Simulation summary

According to PBE+U, ScMn3ZnO8 (P63mc) has a largest atomic spin magnetic moment of 3.490 Bohr magnetons.
At the DFT-PBE level, ordered W0.75Mo0.25O3 (P4) (biaxial ε_∥ = +1.5%, (001) plane) (remark: doubtful) shows a lattice constant c of 8.041 Å and a strain perpendicular to the (001) plane of -0.997 %.
According to DFT-HSE06, a sheet of GeSb2Te4 has an ionization potential (IP) of 4.96 eV.
At the PBE+D3(BJ) level, WReS2Te2 (P-6m2) shows a DOS near E_F (about ±0.2 eV) of 0.408 states/eV per atom.
According to WC, NbTaO5 (I4mm) has a mean atomic volume of 18.9 Å^3/atom.
At the DFT-PBE level, potassium plumbate (K2PbO3) (Cmcm) (remark: doubtful) shows a hole effective mass (harmonic mean over directions) of 2.061 m₀.
According to DFT-r2SCAN, PbZrO3 (Amm2) (-2.4% uniaxial strain along [100], other dimensions held) has a conduction-band effective mass of 0.36 m₀.
According to PET-OMAD-S (machine-learned potential), Ta (Im-3m) has a bulk modulus B of 177 GPa. When Ta (Im-3m) is measured, the bulk modulus is 196.3 GPa.